Simulation summary

HSE06 predicts that MnZn4Se4S in Imm2, #44 has a calculated minimum direct band gap of 2.69 eV.

HSE06 gives AuLiBr2 in R-3m, #166 a calculated minimum direct band gap of 3.88 eV, a calculated energy gap including spin-orbit interaction of 3.39 eV and a calculated smallest direct gap including spin–orbit coupling (SOC) of 3.62 eV.

HSE06 predicts that GaGePo in R-3m, #166 has a calculated minimum direct band gap of 0.16 eV, a calculated energy gap including spin-orbit interaction of 0.06 eV and a calculated smallest direct gap including spin–orbit coupling (SOC) of 0.10 eV.

HSE06 gives qatranaite (CaZn2(OH)6·2H2O) a calculated minimum direct band gap of 5.47 eV and a calculated energy gap including spin-orbit interaction of 5.47 eV.